At the HISS level, Al2Li2SeS3 (C2) shows an elastic Debye temperature of 380.7 K. According to r2SCAN, cadmium diphosphide (CdP2) (Pna2_1) has an elastic Debye temperature of 315.4 K. According to MACE-MPA-0 (machine-learned potential), ordered Sn0.5Ge0.25Si0.25 (C2/m) has an elastic Debye temperature of 226.0 K. At the r2SCAN level, BVO4 (I4_1/amd) shows an elastic Debye temperature of 1063 K. According to PBEsol, Mg5S4Te (R3m) has an elastic Debye temperature of 286.8 K. According to HSE06, Al2AuZr (P4/mmm) has an elastic Debye temperature of 370.4 K. According to optB88-vdW, TlCs3F4 (R3m) has an elastic Debye temperature of 153.9 K. At the PBEsol level, HfNa2TeO6 (R-3) shows an elastic Debye temperature of 510.4 K. According to PBEsol, Ca2AgAlS4 (I-42m) has an elastic Debye temperature of 153.2 K. According to PBEsol, Al2InScO6 (P-3m1) has an elastic Debye temperature of 676.1 K. According to PET-MAD-S 1.6 (machine-learned potential), CaSr3N2F2 (R-3m) has an elastic Debye temperature of 390.3 K. At the PBEsol level, Zn5MgTe6 (P3m1) shows an elastic Debye temperature of 211.2 K. At the PBEsol level, Zr2BTe (R-3m) shows an elastic Debye temperature of 417.9 K. According to PBEsol, CdB2PbO6 (R-3) has an elastic Debye temperature of 412.8 K. At the PBEsol level, KLiBeTe2 (P3m1) shows an elastic Debye temperature of 220.8 K. According to HSE06, Sr3AsClBr2 (P4/mmm) has an elastic Debye temperature of 239.6 K. At the vdW-DF2 level, AlCu2La (R-3m) shows an elastic Debye temperature of 264.7 K. At the HSE06 level, MnTi4Hf (C2/m) shows an elastic Debye temperature of 440.1 K. According to HSE06, Ge3N2O3 (Cmcm) has an elastic Debye temperature of 569.5 K. At the PBEsol level, Ga3AlSr4O10 (Fmm2) shows an elastic Debye temperature of 445.2 K. At the PBEsol level, Mg2SnK2Te4 (C2/m) shows an elastic Debye temperature of 168.8 K. According to PBEsol, ordered LaSb0.5As0.5 (R-3m) has an elastic Debye temperature of 249.3 K. According to PBEsol, ScPdIn (Cmcm) has an elastic Debye temperature of 247.5 K. According to HSE06, GaIn2Zr (I4/mmm) has an elastic Debye temperature of 346.1 K. At the PBEsol level, ordered Na0.75Li1.25S (Pm) shows an elastic Debye temperature of 362.5 K. At the PET-OMat-S (machine-learned potential) level, AlAuHf (P6_3/mmc) shows an elastic Debye temperature of 262.8 K. According to PBEsol, HfNF (R-3m) has an elastic Debye temperature of 378.1 K. At the optB88-vdW level, Ca2BiSb2 (Immm) shows an elastic Debye temperature of 180.7 K. At the PBEsol level, Au2VNb (P4/mmm) shows an elastic Debye temperature of 291.8 K. At the PBEsol level, IrNbTaHf (F-43m) shows an elastic Debye temperature of 305.4 K. According to r2SCAN, ordered ZnSe0.8Te0.2 (Imm2) has an elastic Debye temperature of 268.4 K. According to PBEsol, Pb3SrSe4 (Cmmm) has an elastic Debye temperature of 209.7 K.